Calculated properties

Formula, System, Theory, Remark, Adiabatic EA (anion relaxes to weakly associated fragments) [eV], Anion VDE (anion is a weakly bound complex of fragments) [eV]
gaseous AsMe2(OSiMe3), name: dimethyl(trimethylsiloxy)arsine, ωB97M-V//ωB97X-D3(BJ), not checked against measurements; the ion is at best metastable, -0.30, 1.96